- IGZO [P2/m, monoclinic], N on the O site (N_O), with its cations ordered, in its lowest form at each charge: DD-r²SCAN (remark: not checked against measurements) relaxation volume (charge 0) 2.5 Å³
- (101) surface of α-cristobalite SiO2 with 4.9 Q³ silanols per nm², reaction O-SiHCl2* + NH2 → O-SiCl2* + NH3 (hydrogen abstraction by a radical; following O-H* + SiHCl3 → O-SiHCl2* + HCl; the grafted Si is bonded to one O of the surface), 1.63 nm² cell: HSE06-D3(BJ)//r²SCAN+rVV10 with a ωB97M-V cluster correction (remark: not checked against measurements; no other adsorption site was searched) adsorption energy before reaction (negative if bound) -0.05 eV